Calculated properties

NbSSe (R3m) by r²SCAN+rVV10 (remark: doubtful: it includes the strain energy of another functional's geometry) -> E_f -1.12 eV atom⁻¹
lead manganese iron oxide (Pb2MnFeO6) (P4/mmm) by DFT-PBEsol -> E_f -1.34 eV atom⁻¹
gadolinium tungsten oxide (Gd6WO12) (R-3) by PBE+U -> E_f -3.61 eV atom⁻¹; vs measured: Gd6WO12 (phase not stated): formation enthalpy = -6410.3 kJ/mol, or -3.4968 eV/atom (298 K)
cadmium manganese telluride (CdMn2Te3) (P3m1) by MACE-MPA-0 (machine-learned potential) -> E_f -0.19 eV atom⁻¹
scandium gallium aluminum antimonide (Sc2GaAl2Sb5) (Cc) by PET-OMat-S+D3(BJ) (machine-learned potential) -> E_f -0.14 eV atom⁻¹
tungsten chromium oxide (WCrO6) (Pm) by PBE+D3(BJ) -> E_f -1.84 eV atom⁻¹
ordered Ta1.5Nb1.5Si (R32) by DFT-PBE (remark: doubtful: it includes the strain energy of another functional's geometry) -> E_f -0.31 eV atom⁻¹
Ru3Co intermetallic (Pmm2) by DFT-PBE (remark: doubtful: it includes the strain energy of another functional's geometry) -> E_f 0.09 eV atom⁻¹
Co3Pd3In2Sn2 intermetallic (Pmm2) by DFT-PBEsol -> E_f -0.12 eV atom⁻¹
cubic SZO (Pm-3m) by DFT-r2SCAN -> E_f -3.60 eV atom⁻¹; vs measured: SrZrO3 (Pnma): formation enthalpy = -1767.3 kJ/mol, or -3.6634 eV/atom (298 K)
In2Ga2SSe3 (P3m1) by SCAN (remark: doubtful: it includes the strain energy of another functional's geometry) -> E_f -0.60 eV atom⁻¹
Ag3Hg3Sn2 intermetallic (Pmm2) by DFT-PBEsol -> E_f 0.04 eV atom⁻¹